{"formula": "tetragonal Ba1 Ca2 La1 Pt1", "sg": "No. 123", "case": "at the lattice parameters of BaSrCa2Pt", "xc": "DFT (PBEsol)", "theoretical energy band gap [eV]": 0.0}